First-principles data

Crystal	Space group	System	Method	Remark	Result
In₃AsS₃	Cm	-	MS-PBEl	-	calculated bandgap 0.64 eV
Al₃PAs₂	Imm2	pressurized to 4 GPa	DFT (r2SCAN)	-	maximum first-shell Al–neighbour separation r_max 2.419 angstrom; dilatation ΔV/V -4.390 %
PdNi₂Se₄	Cmmm	-	DFT (PBEsol)	-	N(E) within ~0.4 eV of E_F 0.673 states/eV per atom; isotropic shear modulus μ (Hill approximation) 26.86 GPa; Hill-averaged Young's modulus 72.43 GPa; highest Γ-point phonon frequency of the simulation cell 233.6 cm⁻¹; Poisson's ratio (Voigt–Reuss–Hill average) 0.348; polycrystalline longitudinal sound velocity 3.930 km/s
Sc2CaSnO6	R3	-	WC	-	calculated bandgap 3.62 eV
SnSeTe	P3̄m1	cell parameters taken from TiSeTe	HSEsol	-	N(E) within ~0.2 eV of E_F 0.410 states/eV per atom
germanium monotelluride (GeTe)	Cmc2₁	-	SCAN	-	N(E) within ~0.2 eV of E_F 0.194 states/eV per atom; average electron speed at the Fermi level 5.546 10⁵ m/s
AlGa₆P₃As₄	R3m	-	PET-OMAD-S (machine-learned potential)	-	volume per atom 21.6 Å³ per atom
MnLiCsTe₂	I4̄m2	under biaxial strain of -0.8% in the (001) plane	MS-B86bl	not the ground state	volume per atom 34.5 Å³ per atom
ordered MgSe₀.₄Te₀.₆	I4̄m2	-	hybrid DFT (HSE06)	-	volume per atom 30.6 Å³ per atom
Al₂PdIr₂FeTi₂	P4̄m2	under biaxial strain of -2% in the (001) plane	SevenNet-l3i5 (machine-learned potential)	-	lowest zone-centre optic mode frequency (negative when imaginary) 53.54 cm⁻¹
Rh3CoGa2	P2/m	-	hybrid DFT (HSE06)	-	volume per atom 13.4 Å³ per atom
TaLiNa₂SSe₃	Cm	-	SG4	-	one-third of the trace of the high-frequency dielectric tensor 2.675; directionally averaged long-wavelength refractive index 1.635
cadmium metaborate (CdB₂O₄)	Cccm	uniaxial ε_[100] = +1.6%, ε_⊥ = 0	DFT (r2SCAN)	without LO-TO splitting	highest optical phonon frequency at Γ 1199 cm⁻¹
ScSbO₄	C2/m	-	SCAN+rVV10	doubtful: it includes the strain energy of another functional's geometry	E_f -2.56 eV/atom
PbGa₂Te₄	C2/m	-	DFT (r2SCAN)	-	N(E) within ~0.2 eV of E_F 0.112 states/eV per atom; isotropic shear modulus μ (Hill approximation) 11.85 GPa; Hill-averaged Young's modulus 29.76 GPa; Poisson's ratio (Voigt–Reuss–Hill average) 0.256; polycrystalline longitudinal sound velocity 2.493 km/s; speed of sound (shear waves, polycrystal) 1.429 km/s
InYKCsCl₆	R3	-	DFT (PBEsol)	without LO-TO splitting	highest optical phonon frequency at Γ 264 cm⁻¹
ScRbC₂S₂O₄	P1̄	-	hybrid DFT (HSE06)	-	calculated bandgap 3.71 eV
Ga₂PdY	R3̄m	-	MACE-MPA-0 (machine-learned potential)	without LO-TO splitting	highest optical phonon frequency at Γ 196 cm⁻¹
AgAuRhY	Pmmm	-	MACE-MPA-0 (machine-learned potential)	-	isotropic shear modulus μ (Hill approximation) 43.02 GPa; Hill-averaged Young's modulus 114.8 GPa; Poisson's ratio (Voigt–Reuss–Hill average) 0.334; polycrystalline longitudinal sound velocity 3.940 km/s; speed of sound (shear waves, polycrystal) 1.967 km/s; Θ_D (elastic) 248.2 K
tetrapalladium sulfide (Pd₄S)	P4̄2₁c	under uniaxial strain of +1.2% in the [100] direction	DFT (PBEsol)	-	lowest zone-centre optic mode frequency (negative when imaginary) 63.00 cm⁻¹
MgTiRuIr	Imm2	-	hybrid DFT (HSE06)	-	calculated bandgap 0.00 eV
V₆B₃C	Amm2	-	DFT (r2SCAN)	without LO-TO splitting	highest optical phonon frequency at Γ 772 cm⁻¹
NbPt2S3Se3	P3m1	-	r²SCAN+D3(BJ)	-	mass per unit volume 7.385 g cm⁻³; average nearest-neighbour interatomic distance 2.475 angstrom; lattice parameter a 3.558 angstrom; length of lattice vector c 16.74 angstrom; average of the 6 shortest interatomic distances from the Nb site 2.611 angstrom
oxygen (O)	Cmcm	-	HSE06+D3	-	calculated bandgap 2.27 eV
Pd2InAl	Fm-3m	-	DFT (PBEsol)	-	lowest zone-centre optic mode frequency (negative when imaginary) 108.5 cm⁻¹; electron-phonon interaction constant lambda 0.618; conduction-electron mean free path at 300 K 10.08 nm
GaAgBa	P4/nmm	-	r²SCAN+SOC	-	N(E) within ~0.2 eV of E_F 0.769 states/eV per atom
SnScAgO₄	I4̄	-	hybrid DFT (HSE06)	-	calculated E_g^dir 3.244 eV
Cs2AgAuTe2	P-6m2	+1% uniaxial strain along [0001], other dimensions held	hybrid DFT (HSE06)	-	calculated E_g^dir 0.278 eV; strain energy E_s 0.378 meV per atom; uniaxial tensile stress (negative in compression) 0.323 GPa
Cd2SeTe	I-42d	at 2 GPa	SevenNet-0+D3(BJ) (machine-learned potential)	without LO-TO splitting	highest optical phonon frequency at Γ 193 cm⁻¹
AlGeP	P3m1	-	optPBE-vdW	-	E_f -0.43 eV/atom
Ni₆Ru₃WMo₂	C2/m	under biaxial strain of -3.6% in the (001) plane	hybrid DFT (HSE06)	-	N(E) within ~0.4 eV of E_F 0.531 states/eV per atom; strain energy E_s 63.40 meV per atom; mean biaxial stress (tension positive) -24.64 GPa
Zn₃HgBeS₃Te₂	Cm	-	hybrid DFT (HSE06)	-	average of the 4 shortest interatomic distances from the Be site 2.346 angstrom